Q: What does r2SCAN meta-GGA give for Ge2 Ni1 O7 Sr2 (P21212, No. 18)?
A: The largest spin moment on one atom is 1.690 μB.

Q: What does PBE+U give for Eu5 P6 Sn2 (Pbam, No. 55)?
A: The largest spin moment on one atom is 6.730 μB.

Q: What does r2SCAN meta-GGA give for Fe11 K1 O17 (R3m, No. 160)?
A: The largest spin moment on one atom is 4.090 μB.

Task: estimate the DFT (PBEsol) result for Mg3MnO4 (C2/m) (-0.75% uniaxial strain along [001]).
Answer: largest spin moment on one atom 4.019 μB, energy relative to the unstrained cell 0.463 meV/atom and uniaxial stress, positive in tension -2.000 GPa

Task: estimate the DFT (PBE) result for Cu1 O6 Pb2 Te1 (I4/m, No. 87).
Answer: largest spin moment on one atom 0.719 μB

Q: What does PBE+U give for Bi1 K1 Mn1 O4 (Pna21, No. 33)?
A: The largest spin moment on one atom is 3.010 μB.

Q: What does rSCAN give for Fe1 Li1 S2 (C2/m, No. 12)?
A: The largest spin moment on one atom is 1.126 μB.

Q: What does DFT (PBEsol) give for S4 V1 Zr1 (Pc, No. 7) (ferromagnetic)?
A: The largest spin moment on one atom is 1.099 μB.

Task: estimate the PBE+U result for Co1 Cs2 F6 Mg1 (P4/mmm, No. 123).
Answer: largest spin moment on one atom 2.780 μB

Q: What does r2SCAN meta-GGA give for a sheet of MnBi2Te4 (+1.6% biaxial strain in its plane)?
A: The largest spin moment on one atom is 4.348 μB.

Task: estimate the LDA+U result for Cl2 Mn1 (C2/m, No. 12) ([100]–[010] shear strain: +2.25%).
Answer: largest spin moment on one atom 4.557 μB

Q: What does optB88-vdW+U give for C2 Mn1 Ni1 O6 (R-3, No. 148)?
A: The largest spin moment on one atom is 4.619 μB.